1. monoclinic SrGeSe3 (space group C2/m): DFT-PBEsol (remark: doubtful) direction-averaged optical dielectric constant 8.114, static refractive index n(0) averaged over directions 2.848